Formula  Case  Method  Remark  Result
reaction Rh(CH2CHCHCH2)(Cp)* + O* → Rh(Cp)* + CH2CHCH(CH2)O* on Rh(100)  -  harmonic transition-state theory on rev-vdW-DF2  this method missed its lab check on barriers; an adsorbate's ring lies on the surface, and has nearly left its metal; the saddle is only one stage's, and another may be higher; a lower path, on which other bonds change too, may exist; DFT didn't follow the whole path  200 °C forward rate constant per site at unit coverages, log10(k/s⁻¹) -15.8; 300 °C forward rate constant per site at unit coverages, log10(k/s⁻¹) -11.0; 400 °C forward rate constant per site at unit coverages, log10(k/s⁻¹) -7.7
dissociation step *SiF3CH3 → *CH3 + *SiF3 on the (110) facet of CoSi2 terminated by both Co and Si  -  harmonic transition-state theory on rev-vdW-DF2  this method missed its lab check on barriers; DFT didn't follow the whole path  log10(kf/s⁻¹) at 200 °C 1.1; log10(kf/s⁻¹) at 300 °C 2.9; log10(kf/s⁻¹) at 400 °C 4.1; 300 °C reverse rate constant per site at unit coverages, log10(k/s⁻¹) 1.1; log10 of the reactive uptake coefficient per gas-surface collision at T = 300 °C -10.3
CO dissociation (CO* → C* + O*) on Ru(0001) with atomic fluorine preadsorbed at 11.8 nm⁻²  lateral cell area: 1.02 nm²  harmonic transition-state theory on r²SCAN+rVV10//rev-vdW-DF2  the same calculation in rev-vdW-DF2 missed its lab check on clean surfaces' barriers; the barrier may be far too high, as the path may not begin at the reactant's lowest pose  log10(kf/s⁻¹) at 200 °C -27.8; log10(kf/s⁻¹) at 300 °C -20.9; log10(kf/s⁻¹) at 400 °C -16.0; 300 °C reverse rate constant per site at unit coverages, log10(k/s⁻¹) -5.7; log₁₀ of the reaction probability per gas-surface collision at 300 °C, without blocking by the layer -24.3
dissociation of adsorbed MoOCl4 into MoCl4* and O* on Si-terminated Mo3Si(110) bearing 3.0 N(CH3)2 per nm²  lateral cell area: 1.35 nm²  harmonic transition-state theory on optB88-vdW//rev-vdW-DF2  the same calculation in rev-vdW-DF2 missed its lab check on clean surfaces' barriers; the barrier may be too high, as the path starts above the reactants' lowest state; the saddle has no imaginary mode on a rigid slab; the layer rearranges into a higher form than its reference, and a lower one may exist; may be too fast, as any rise to the separated fragments isn't counted  log10(kf/s⁻¹) at 200 °C 7.8; log10(kf/s⁻¹) at 300 °C 8.7; log10(kf/s⁻¹) at 400 °C 9.4; log₁₀ of the reaction probability per gas-surface collision at 300 °C, without blocking by the layer 0.0
elementary step HfH(NH)Cl* → HfH(NH)* + Cl* at the Hf/N-terminated (100) surface of HfN  -  harmonic transition-state theory on RPBE//rev-vdW-DF2  -  log10(kf/s⁻¹) at 200 °C 2.7; log10(kf/s⁻¹) at 300 °C 4.5; log10(kf/s⁻¹) at 400 °C 5.8; 300 °C reverse rate constant per site at unit coverages, log10(k/s⁻¹) 7.1
the reaction CH2C(O)CHC(O)O* + O* → CHC(O)CHC(O)O* + OH* on Pt(111)  -  harmonic transition-state theory on r²SCAN+rVV10//rev-vdW-DF2  the same calculation in rev-vdW-DF2 missed its lab check on barriers  200 °C forward rate constant per site at unit coverages, log10(k/s⁻¹) -3.7; 300 °C forward rate constant per site at unit coverages, log10(k/s⁻¹) -0.8; 400 °C forward rate constant per site at unit coverages, log10(k/s⁻¹) 1.3; 300 °C reverse rate constant per site at unit coverages, log10(k/s⁻¹) 1.7
the reaction NiCp(NO)* → Ni(cyclo[CCHCHCHCH])(NO)* + H* on Si-terminated NiSi2(111) precovered with 15.6 Ni per nm²  1.15 nm² cell  harmonic transition-state theory on RPBE//rev-vdW-DF2  may be too fast, as any rise to the separated fragments isn't counted  log10(kf/s⁻¹) at 200 °C 6.1; log10(kf/s⁻¹) at 300 °C 7.4; log10(kf/s⁻¹) at 400 °C 8.3; log10 of the reactive uptake coefficient per gas-surface collision at T = 300 °C -2.2
reaction MoH2Cp2* → MoHCp2* + H* on Mo(111)  -  harmonic transition-state theory on r²SCAN+rVV10//rev-vdW-DF2  the same calculation in rev-vdW-DF2 missed its lab check on barriers; an adsorbate's ring lies on the surface, and has nearly left its metal; it probably has a faster way to split  log10(kf/s⁻¹) at 200 °C 13.0; log10(kf/s⁻¹) at 300 °C 13.1; log10(kf/s⁻¹) at 400 °C 13.1; 300 °C reverse rate constant per site at unit coverages, log10(k/s⁻¹) 12.8